First-principles data

## polar orthorhombic (Pca21) Hf₀.₇₅Zr₀.₂₅O₂ with Ga on 12.5% of the cation sites and compensating vacancies on 3.12% of the O sites, σ = 0, Hf₂₁Zr₇Ga₄O₆₂ SQS (one configuration), monodomain, direction 1 = longest axis, direction 3 = +P defined from the fluorite structure
HSE06 results
remark: not checked against measurements; the polar phase is strongly distorted
elastic constant C44: 73 GPa
elastic constant C55: 49 GPa
elastic constant C66: 82 GPa

## polar orthorhombic (Pca21) HfO₂ with Na on 6.25% of the cation sites and compensating vacancies on 4.69% of the O sites, σ = 0, Hf₃₀Na₂O₆₁ SQS (one configuration), monodomain, direction 1 = longest axis, direction 3 = +P defined from the fluorite structure
r²SCAN+rVV10 results
remark: not checked against measurements
elastic constant C44: 73 GPa
elastic constant C55: 68 GPa
elastic constant C66: 92 GPa

## polar orthorhombic (Pca21) HfO₂ with La on 6.25% of the cation sites and compensating vacancies on 1.56% of the O sites, (111) layer strained biaxially by +3%, random alloy modelled by a single Hf₃₀La₂O₆₃ SQS, no domain walls, long axis as 1 and polarization direction as 3, fluorite taken as the nonpolar reference
PBEsol results
remark: not checked against measurements
elastic constant C44: 70 GPa
elastic constant C55: 21 GPa
elastic constant C66: 69 GPa

## polar orthorhombic (Pca21) Hf0.5Zr0.5O2 with La on 12.5% of the cation sites and Mo on 6.25% of the cation sites, stress-free, one quasi-random Hf13Zr13La4Mo2O64 cell, single domain, axis 1 the long one and 3 along the polarization as counted from fluorite
LDA results
remark: not checked against measurements
elastic constant C44: 66 GPa
elastic constant C55: 59 GPa
elastic constant C66: 97 GPa

## polar o-Hf₀.₅Zr₀.₅O₂ co-doped on the cation sublattice with Si (6.25%) and Ce (6.25%), σ = 0, Hf₁₄Zr₁₄Si₂Ce₂O₆₄ SQS (one configuration), monodomain, direction 1 = longest axis, direction 3 = +P defined from the fluorite structure
r²SCAN+rVV10 results
remark: not checked against measurements
elastic constant C44: 78 GPa
elastic constant C55: 53 GPa
elastic constant C66: 95 GPa

## polar o-Hf₀.₅Zr₀.₅O₂ co-doped on the cation sublattice with Ca (6.25%) and Ta (12.5%), σ = 0, Hf₁₃Zr₁₃Ta₄Ca₂O₆₄ SQS (one configuration), monodomain, direction 1 = longest axis, direction 3 = +P defined from the fluorite structure
r²SCAN results
remark: not checked against measurements
elastic constant C44: 85 GPa
elastic constant C55: 79 GPa
elastic constant C66: 120 GPa